First-principles data

With r2SCAN, we obtain for Au2SnSb2 (space group R-3m) a volume of 24.1 Å³/atom.